{"compound": "surface reaction MoF5(ads) + H(ads) → MoF4(ads) + HF(ads) on Si-terminated hexagonal MoSi2(10-11)", "method": "r2SCAN+rVV10//rev-vdW-DF2", "remark": "the same calculation in rev-vdW-DF2 missed its lab check; the surface itself rearranges", "energy barrier measured from the isolated adsorbed reactants [eV]": 2.15}
{"compound": "hydroxylated low-quartz SiO2(0001) with 9.7 geminal Si-OH per nm²", "system": "etch step (*O)2Si(OH)2 + HCl(g) → (*O)SiCl(OH)2 + *OH (HCl breaking the Si-O back bond), periodic surface cell, 1.44 nm² in area", "method": "ωB97M-V//r2SCAN+rVV10", "remark": "r2SCAN+rVV10 missed its lab check on barriers", "activation barrier relative to the adsorbed state [eV]": 1.72, "saddle-point energy relative to the separated reactants [eV]": 1.46, "energy barrier for the back reaction [eV]": 0.47, "overall barrier (largest rise from any state to a later one) [eV]": 1.72}
{"compound": "tetragonal (P42/nmc) Hf0.5Zr0.5O2 with Ba on 9.38% of the cation sites and compensating vacancies on 4.69% of the O sites", "system": "stress-free, one quasi-random Zr15Hf14Ba3O61 cell", "method": "r2SCAN+rVV10", "remark": "the tetragonal cell is distorted, and is tetragonal only on average", "effective coordination number of barium": 7.5, "mean bond length at Ba sites [Å]": 2.599, "effective coordination number of hafnium": 6.6, "mean bond length at Hf sites [Å]": 2.134, "effective coordination number of zirconium": 6.7, "mean bond length at Zr sites [Å]": 2.156}
{"compound": "AlH3Br_ads on tungsten (110)", "method": "rev-vdW-DF2", "net adsorbate charge (Bader partitioning of the electron density) [e]": -0.46, "Δφ on adsorption at 1.14 nm² per adsorbate [eV]": 0.46, "highest adsorbate normal-mode frequency (harmonic approximation) [cm-1]": 1602}
{"compound": "near-interface Si dangling bond backed by three O, SiO2 on Si0.75Ge0.25(110) strained to Si", "system": "4.3 Å into the amorphous SiO2 from interface 2, total charge 0, reaction: Si• + H2O → Si-OH + H", "method": "r2SCAN + harmonic transition-state theory", "remark": "one path at one site in one model; an end point may not be fully relaxed; only H's modes are counted, with one too many at the saddle; no tunnelling; not checked against measurements", "ratio of forward rate constants for H and D, kf(H)/kf(D), at 125 °C": 1.0, "ratio of forward rate constants for H and D, kf(H)/kf(D), at 400 °C": 1.0, "factor by which the reverse reaction is faster with hydrogen than with deuterium at 125 °C": 0.2, "factor by which the reverse reaction is faster with hydrogen than with deuterium at 400 °C": 0.4}
{"compound": "the reaction NH2NH* → NHNH* + H* on Mo(111)", "method": "optB88-vdW//rev-vdW-DF2", "remark": "not checked against measurements", "ΔE_rxn (species adsorbed separately) [eV]": -0.17}
{"compound": "amorphous Ga-Zn oxide (Ga:Zn = 1:5)", "system": "O atom (bonded to 4 Zn; 3.13 Å from the defect) at an O vacancy (charge 0; the missing O was bonded to 4 Zn; nearest metals Zn at 1.6 Å, Zn at 1.7 Å, Zn at 1.7 Å, Zn at 1.9 Å and Zn at 3.7 Å)", "method": "r²SCAN", "remark": "not checked against measurements; a learned potential made the glass; with the core hole its sign may differ", "O 1s binding energy shift in the initial-state approximation, relative to the O mean in the pristine film [eV]": -0.04, "O 1s BE shift (initial state only, same atom, defective minus pristine) [eV]": -0.01}
{"compound": "hydroxylated monoclinic ZrO2(-111) surface (4.5 bridging OH/nm²)", "system": "S atom (in SH; bonded to H, and to 2 Zr of the surface; accepting an H bond from O) of reacted H2S (split into SH (on Zr) and H (on O)), adsorbed at an areal density of 0.75/nm²", "method": "HSE06 ΔSCF on r2SCAN+rVV10 geometries", "remark": "not checked against measurements; other products may be lower", "S 2p3/2 XPS peak shift in binding energy, referenced to S with 2 bonded H neighbours in H2S vapour [eV]": -3.69}